Computed values

At the DFT (PBE) level, Ag5PS4ICl (space group Pm) shows a mixing energy relative to Ag5PS4Cl2 and Ag5PS4I2 in the Amm2 structure of -2.304 meV per atom.